Simulation summary

ZnGeO3(0001) on top of BaSe3(100) was studied in r²SCAN+rVV10 with HSE06 band edges, where its valence band discontinuity ΔEv (positive if higher in the film) equals -0.97 eV and its conduction band discontinuity ΔEc (positive if higher in the film) equals 1.64 eV.

PtCoO2(0001) on top of Ag2GeO3(001) was studied in r²SCAN+rVV10 with HSE06 band edges (remark: this method failed a lab check: a barrier's change between two metals on one substrate), where its Schottky barrier to the conduction band equals 0.03 eV and its Schottky barrier to the valence band equals 1.21 eV.

Within r²SCAN with HSE06 band edges, the PtCoO2/4H-SiC(000-1) interface (remark: this method failed its lab check) is found to have a Schottky barrier to the conduction band of 1.58 eV and a Schottky barrier to the valence band of 1.56 eV.

Within r²SCAN+rVV10, a film of Co(0001) on rutile-structured TiO2(100) is found to have an interface distance d_int of 1.46 Å.

P4/mmm TiAl(110) on C2/c Li3TaO4(010) was studied in r²SCAN+rVV10 with HSE06 band edges (remark: this method failed a lab check: a barrier's change between two metals on one substrate), where its Schottky barrier to the conduction band equals 1.24 eV and its Schottky barrier to the valence band equals 4.92 eV.

Within HSE06 + spin-orbit coupling, the Ga0.0625Al0.9375N/Ga0.5625Al0.4375N heterojunction on a (0001) AlN substrate (remark: this method failed a lab check: barrier for holes) is found to have a valence band discontinuity ΔEv (positive if higher in the first layer) of -0.454 eV.

P-6m2 WN(10-12) on I4mm Pb2ZrTiO6(110) [perovskite (100)] was studied in r²SCAN+rVV10, where its shortest distance across the interface equals 1.93 Å and its interfacial dipole energy equals 1.36 eV.

Pt_Ti at the C49-TiSi2(010)/Si0.5Ge0.5(001) interface (at a coverage of 0.81 × 10¹⁴ atoms cm⁻²) was studied in r2SCAN meta-GGA (remark: another sort of site lies lower; an idealized interface; this method failed its lab check), where its E_seg (bulk C49-TiSi2 → interface) equals -2.37 eV.

Within r²SCAN+rVV10, YF3(111)/InSb(110) is found to have an interface separation energy of 0.55 J/m^2, a shortest distance across the interface of 2.25 Å and an interfacial dipole energy of -0.64 eV.

Within r²SCAN with HSE06 band edges, the RhBi/ZnO(000-1) interface (remark: this method failed its lab check) is found to have a Schottky barrier to the conduction band of 1.17 eV and a Schottky barrier to the valence band of 1.33 eV.

Within HSE06 + spin-orbit coupling, the In0.5625Al0.4375As0.875P0.125/InP heterojunction on a (110) InP substrate is found to have a conduction band discontinuity ΔEc (positive if higher in the second layer) of -0.194 eV, a valence band discontinuity ΔEv (positive if higher in the first layer) of 0.184 eV, a calculated band gap of the first layer of 1.394 eV and a calculated band gap of the second layer of 1.384 eV.

Ag5SbS4(010) on top of SrHfO3(101) was studied in r²SCAN+rVV10 with HSE06 band edges, where its valence band discontinuity ΔEv (positive if higher in the film) equals 1.81 eV and its conduction band discontinuity ΔEc (positive if higher in the film) equals -2.45 eV.

Within r²SCAN+rVV10 with HSE06 band edges, Se(10-10) on top of Dy2O2Te(103) (remark: 4f levels left out) is found to have a valence band discontinuity ΔEv (positive if higher in the film) of -0.34 eV and a conduction band discontinuity ΔEc (positive if higher in the film) of -0.43 eV.

Ru(0001) on MgCO3(10−14) (calcite structure) was studied in r²SCAN+rVV10 with HSE06 band edges, where its Schottky barrier to the conduction band equals 2.82 eV.

YScO3(001)/Nb(110) was studied in r²SCAN+rVV10 (remark: this method missed its lab check), where its zero-frequency relative permittivity of the film's bulk crystal in the out-of-plane direction equals 23.9 and its bulk high-frequency dielectric constant of the film material along the film normal equals 4.44.

Ca5Si3 on c-BN(110) was studied in r2SCAN meta-GGA, where its interfacial energy equals 2.19 J/m^2.

Within r²SCAN+rVV10 with HSE06 band edges, P4/mmm MnPd(101) on Cmc21 Mg2PN3(100) (remark: this method failed a lab check: a barrier's change between two metals on one substrate) is found to have a Schottky barrier to the conduction band of 3.29 eV and a Schottky barrier to the valence band of 1.86 eV.

Within r²SCAN with HSE06 band edges, the WN/AlGaN2(10-10) interface (remark: this method failed its lab check) is found to have a Schottky barrier to the conduction band of 1.61 eV and a Schottky barrier to the valence band of 2.57 eV.

I4/m Nb4N5(100) on I41/amd HfSiO4(101) was studied in r²SCAN+rVV10, where its shortest distance across the interface equals 2.02 Å and its interfacial dipole energy equals -0.12 eV.

Within r²SCAN+rVV10 with HSE06 band edges, Rh(001) on ZnO(10−10) (wurtzite structure) is found to have a Schottky barrier to the conduction band of 0.48 eV.

Within r²SCAN with HSE06 band edges, LaZn5 on AlGaN2(0001) (remark: this method failed its lab check) is found to have a Schottky barrier to the conduction band of 1.80 eV and a Schottky barrier to the valence band of 2.38 eV.

Within r²SCAN+rVV10, AlInP2(100) [zincblende (110)]/cubic HfO2(110) is found to have an interface separation energy of 1.36 J/m^2, a shortest distance across the interface of 1.71 Å and an interfacial dipole energy of 2.51 eV.

the PdPb2/GaN(0001) interface was studied in r2SCAN meta-GGA, where its interfacial energy equals 1.43 J/m^2.

Within r²SCAN with HSE06 band edges, the MgIr2/GaSb(100) interface (remark: this method failed its lab check) is found to have a Schottky barrier to the conduction band of 0.41 eV and a Schottky barrier to the valence band of 0.13 eV.